Calculated properties

With rev-vdW-DF2, we obtain for O2 on the DMBD-covered Ru(10-15) surface (1.2 DMBD nm⁻²) (1.69 nm² cell, dmbd: 2,3-dimethylbutadiene) (remark: an adsorbed state may be short-lived; it may split as it lands) a d_min(O–Ru), adsorbate O to surface Ru of 1.93 angstrom and an intramolecular O–O bond length of the adsorbed species of 1.45 angstrom.